First-principles data

1. Cs3ScU2Te6 (C2/m, No. 12): r²SCAN+rVV10 effective electron mass at 2° to the a direction 0.37 m₀, me*[010] 0.39 m₀, electron m* at 2° relative to the a–b plane normal 0.72 m₀
2. BaAu2GeSe4 (I222, No. 23): r²SCAN+rVV10 electron effective mass along [001] 0.39 m₀, me*[100] 0.47 m₀, me*[010] 0.57 m₀
3. FrRb5Zn2O5 (Cm, No. 8): r2SCAN meta-GGA electron effective mass along [101] 0.34 m₀, me*[010] 0.37 m₀, electron effective mass at 2° from [10−1] 0.43 m₀
4. RhF3 (Pnma): r2SCAN meta-GGA me*[010] 1.9 m₀, electron effective mass along [001] 3.5 m₀, me*[100] 5.6 m₀